Simulation summary

| Crystal | System | Theory | Remark | Result |
|---|---|---|---|---|
| N<sub>2</sub> on aminated monoclinic HfO<sub>2</sub>(001) bearing 3.8 nm⁻² bridging NH<sub>2</sub> and 3.8 nm⁻² bridging OH | adsorbed without dissociation, 0.95/nm² | r2SCAN+rVV10 | the surface is metastable, as it has a lower form | net Bader charge on the adsorbate -0.02 e; vacuum level shift on adsorption -0.10 eV |
| SiMe3Cl adsorbed on bare amorphous Al2O3 | adsorbed without dissociation, 0.90/nm² | r2SCAN+rVV10 | one small patch, and a learned potential made the glass; at best metastable, as a reacted form is lower in r2SCAN+rVV10 | net Bader charge on the adsorbate 0.01 e; vacuum level shift on adsorption -1.15 eV |
| CH<sub>3</sub>CHI on Ru(0001) with 1.3 hfac nm⁻² preadsorbed | 1.59 nm² cell, hfac: hexafluoroacetylacetonate | rev-vdW-DF2 | - | net Bader charge on the adsorbate 0.03 e; work function change on adsorption -0.39 eV; highest harmonic wavenumber of the adsorbate 2990 cm-1 |
| Rh(CH2CHCHCH)Cp adsorbed on Rh(100) | - | rev-vdW-DF2 | an adsorbate's ring lies on the surface, and has nearly left its metal | net Bader charge on the adsorbate -0.44 e; work function change on adsorption (one adsorbate per 1.82 nm²) -0.80 eV; highest harmonic wavenumber of the adsorbate 3069 cm-1 |